formula	space group	theory	remark	highest-frequency Γ mode without LO–TO splitting [cm^-1]
LaCuS2	P3m1	HSE06	without LO-TO splitting	311